* bare tetragonal W2N(001), of the β-Mo2N type versus methylated amorphous SiO2 (a model of SiOCH), with 2.8 Si-CH3 and 1.4 OH per nm², initial uptake of bis(ethylcyclopentadienyl)ruthenium with no inhibitor, precursor partial pressure 10 Pa: transition-state theory on r2SCAN+rVV10 (no better than guessing on published processes) (remark: this method missed its lab check on sticking probabilities; first steps on ideal surfaces, not a film's selectivity; one patch of a glass that a learned potential made; the slab has a lower form; the slab may have a lower form; this approach missed its lab check on selectivity; uptake on SiOCH may be too high; uptake on W2N(001) may be too high) decimal log of the ratio of uptake rates on W2N(001) and on SiOCH at 250 °C 18.6, decimal log of the ratio of uptake rates on W2N(001) and on SiOCH at 350 °C 15.6